Computed values

crystal; symmetry; case; functional; remark; result
wurtzite AlN; P63mc; S on N's site, charge 0, spin 1/2, about Cs symmetry, nucleus: S with 4 Al at 2.21 to 2.31 Å, part of the defect, 2.31 Å from the atom with the most spin; HSE06 hybrid DFT; -; "³³S NQCC 1.56 MHz; EFG asymmetry parameter η 0.23; Voronoi spin population of the atom 0.001 electrons"
monoclinic HfO2; P21/c; S on O's site next to S on O's site, charge -1, spin 1/2, on the O site with 3 Hf at a mean 2.08 Å and the O site with 3 Hf at a mean 2.08 Å, about C1 symmetry, nucleus: S with 4 Hf at 2.43 to 2.89 Å and 4 O at 2.65 to 2.74 Å, part of the defect, 2.45 Å from the atom with the most spin; PBEsol on HSE06 geometries; the sign means little, as η is near 1; ³³S NQCC 7.49 MHz
4H-SiC; P63mc; S on Si's site, 4H polytype, charge -1, spin 1/2, on the quasi-cubic site of Si, about Cs symmetry, nucleus: S with 3 C at 1.87 to 1.92 Å, part of the defect, 1.91 Å from the atom with the most spin; r2SCAN on HSE06 geometries; -; "³³S NQCC 46.4 MHz; Voronoi spin population of the atom 0.142 electrons"